DFT results

We ran HSE06 + one-dimensional multiphonon theory on a Pb atom occupying a Zn lattice site (Pb_Zn) in cubic ZnSe (net spin 1 μB at charge +1 and 0 μB at charge 0) (remark: other routes probably dominate; such values missed their lab check badly, and real capture can be far faster) and found that its direct multiphonon capture cross-section at 300 K (hole capture at charge 0) is 8.9e-23 cm², its direct multiphonon capture cross-section at 450 K (hole capture at charge 0) is 1.5e-21 cm², its direct multiphonon capture coefficient at 300 K (hole capture at charge 0) is 1.1e-15 cm³/s and its activation energy of the capture cross-section near 300 K (hole capture at charge 0) is 0.19 eV.

When a H–H defect pair (H_i–H_i) in wurtzite BeO (charge 0, C3v symmetry, atom: the other of the defect's two H, with 1 H as neighbours) is calculated with DFT-r2SCAN, the on-site force constant (stiffest axis, with all other atoms held) is 47.1 eV/Å², the on-site force constant (middle axis, with all other atoms held) is 3.69 eV/Å², the on-site force constant (softest axis, with all other atoms held) is 3.67 eV/Å² and the harmonic zero-point energy with H less that with D is 88 meV.

We ran DD-RSH-CAM on a C atom occupying a Pb lattice site (C_Pb) in rock-salt PbSe (space group Fm-3m) (remark: a lower state may be missing; spin-orbit coupling matters here, and is left out; this method missed its lab check) and found that its transition level above valence band (+2/+1) is 0.43 eV and its transition level below conduction band (+2/+1) is 0.10 eV.

When antipolar orthorhombic (Pbca) ZrO2 with La on 12.5% of the cation sites and Mo on 6.25% of the cation sites (stress-free, one quasi-random Zr26La4Mo2O64 cell) is calculated with HSE06 on r²SCAN+rVV10 geometries (remark: not checked against measurements), the computed band gap (counting any defect levels) is 3.09 eV.

We ran r²SCAN+rVV10 on a 6-atom Bi cluster on bare rutile TiO2(110) (lowest heaped or upright form) (remark: depends on the slab's thickness) and found that its shortest Bi-Bi distance within the cluster is 2.93 Å, its shortest distance to a surface O atom is 2.18 Å, its net Bader charge on the cluster is 1.51 e, its net Hirshfeld spin moment on the cluster is 0.0 μB and its adhesion energy against the free cluster frozen in this shape (positive if bound) is 3.01 eV.

We ran r²SCAN+rVV10//rev-vdW-DF2 on EtCp adsorbed on Ni/Si-terminated NiSi(111) precovered with 1.9 (EtCp) per nm² (1.54 nm² cell) (remark: the same calculation in rev-vdW-DF2 missed its lab check on clean surfaces; the clean surface's cell may differ in width) and found that its change in adsorption energy from the clean surface (positive if weaker) is 0.27 eV.

We ran HISS + one-dimensional multiphonon theory with HSE06 coupling on a Se atom occupying an O lattice site (Se_O) in monoclinic ZrO2 (on the O site with 3 Zr neighbours at a mean 2.09 Å, net spin 0 μB at charge 0 and 1 μB at charge -1) (remark: from an extrapolated curve; near or past the s-wave limit, so it only shows fast capture; such values missed their lab check badly, and real capture can be far faster) and found that its direct multiphonon capture cross-section at 300 K (electron capture at charge 0) is 1.8e-14 cm².

When an Al–vacancy defect pair (Al_Y–V_O) in cubic Y2O3 (space group Ia-3) (charge 0, on the Y site with 6 O at 2.25 to 2.33 Å, atom: O with 1 Al at 1.84 Å and 3 Y at 2.31 to 2.42 Å, 1.8 Å from the defect) is calculated with DFT-r2SCAN, the Bader charge of O (ground state) is -1.59 e and the change in the Bader charge of O (from the perfect crystal) is -0.12 e.